| formula | symmetry | system | experiment | functional | remark | formation energy [eV per atom] |
|---|---|---|---|---|---|---|
| HfSiC2 | R3m | - | - | DFT-PBEsol | - | -0.03 |
| CsSnI₂Br perovskite | P4/mmm | - | - | SCAN | - | -1.25 |
| monoclinic ordered GeSe₀.₅Te₀.₅ | Cm | ordered Cm structure with 39% unlike-atom pairs | - | DFT (LDA) | doubtful: it includes the strain energy of another functional's geometry | -0.12 |
| monoclinic ZrW₂VSi₄ | Pm | - | - | DFT-PBEsol | - | -0.37 |
| trigonal CdCu₃S₄ | P3m1 | - | - | DFT-PBE | - | -0.23 |
| rhombohedral ZrTaC₂ | R-3m | - | - | DFT-PBEsol | doubtful: it includes the strain energy of another functional's geometry | -0.82 |
| L10 NiFe | P4/mmm | - | - | MACE-MPA-0 (machine-learned potential) | - | -0.05 |
| trigonal Pb₂SnSeTe₂ | P-3m1 | - | - | PET-OMat-S (machine-learned potential) | - | -0.42 |
| B1 lithium chloride | - | - | formation enthalpy = -97.7 kcal/mol (single crystal, 298 K) | DFT-PBE | - | -1.84 |
| TiSi2C3 | P3m1 | - | - | DFT-r2SCAN | doubtful: it includes the strain energy of another functional's geometry | -0.26 |
| monoclinic HfWZr₂Si₄ | Pm | - | - | PET-OMat-S (machine-learned potential) | - | -0.64 |
| orthorhombic RbPbI₂Br | Pmmm | Pmmm initial structure | - | DFT-PBEsol | - | -1.17 |
| trigonal CsKHfF₆ | P3m1 | - | - | DFT-PBE | - | -3.41 |
| Nb2CN | Pmm2 | - | - | SevenNet-l3i5 (machine-learned potential) | - | -0.75 |
| orthorhombic BaSrRu₂O₆ | Imm2 | - | - | DFT-PBEsol | - | -1.86 |
| orthorhombic ordered Cd₀.₁Zn₀.₉ | Amm2 | - | - | SevenNet-0 (machine-learned potential) | doubtful: it relaxed to a cell whose proportions differ from the given one's by over 8% | 0.02 |
| tetragonal Sr₂InNbO₆ | P4/mmm | - | - | DFT-PBE | doubtful: it includes the strain energy of another functional's geometry | -2.47 |
| hexagonal LaNi₂Zn | P6₃/mmc | - | - | DFT-PBE | doubtful: it includes the strain energy of another functional's geometry | -0.31 |
| trigonal ordered Sb₀.₅P₁.₅Al | P3m1 | - | - | PET-MAD-S 1.6 (machine-learned potential) | - | -0.28 |
| hexagonal PbCdSSe | P-6m2 | - | - | DFT (LDA) | - | -0.32 |
| trigonal CuGe₂TiO₅ | P3m1 | - | - | DFT (LDA) | - | -1.59 |
| monoclinic ordered NiSi₀.₇₅Ge₀.₂₅ | Pm | - | - | DFT (LDA) | doubtful: it includes the strain energy of another functional's geometry | -0.54 |
| cubic ordered Si₀.₆₂₅Ge₀.₃₇₅ | P-43m | - | - | DFT-PBEsol | - | 0.01 |
| rhombohedral ZrNbCSi | R3m | - | - | PET-OMAD-S (machine-learned potential) | - | -0.68 |